HSE06 hybrid DFT predicts that cubic InZnNiTi [F-43m] has a density of states within about 0.2 eV of the Fermi level of 0.378 states/eV per atom and a mean Fermi velocity of 5.682 10⁵ m/s.
HSE06 hybrid DFT predicts that Br substituting for Se in Cd2Hg2SeTe3 [Pm] (25% Br) has a calculated widest gap near the Fermi level of 0.276 eV and a calculated gap between filled and empty levels of 0.000 eV.
DFT (PBEsol) predicts that the CoEuO3 perovskite (100) surface (t_film = 10.6 Å) (remark: doubtful) has a density of states within about 0.2 eV of the Fermi level of 1.266 states/eV per atom, a spin polarisation near the Fermi level of 88.51 % and a largest spin moment on one atom of 6.224 μB.
r2SCAN meta-GGA gives a neutral gallium antisite on the arsenic site in orthorhombic ordered Ga0.75Al0.25P0.5As0.5 [Cmm2] (calculated in a cell of 32 atoms) (remark: doubtful: the moment doesn't fit the electron count, so bands are partly filled on this k-mesh) a calculated widest gap near the Fermi level of 0.492 eV and a calculated gap between filled and empty levels of 0.000 eV.